compound	space group	system	functional	surface formation energy [J/m2]
Cs3AsTe3	P213	(110) surface	r2SCAN+rVV10	0.22